Simulation summary

At the PBE+D3(BJ) level, a (11-20)-oriented surface of PbSiGe2 (space group No. 160) (t_film = 8.3 Å) shows an electron work function of 4.4 eV. According to PBEsol, a (11-20)-oriented surface of InAlAsSb (space group No. 156) (t_film = 4.3 Å) has an E_vac − E_VBM of 5.4 eV.